First-principles data

GaRbSb₄ (No. 62) by r2SCAN+rVV10 => ΔEf -0.32 eV/atom
HfSiTe₃ (No. 148) by vdW-DF3-opt2 => ΔEf -0.41 eV/atom
La3NiO (Pnma) by DFT (r2SCAN) => ΔEf -1.35 eV/atom
chromium vanadate (No. 30) by r2SCAN+U => ΔEf -2.33 eV/atom
Sc4CN3 (Pm-3m) by DFT (r2SCAN) => ΔEf -1.67 eV/atom
Mg₇Si₂Bi₂ (No. 166) by DFT (r2SCAN) => ΔEf -0.25 eV/atom
HgIn2Se4 (I-4) by r2SCAN+rVV10 => ΔEf -0.58 eV/atom
Ga₇Fe₁₆Sc₆Sb (No. 139) by DFT (r2SCAN) => ΔEf -0.22 eV/atom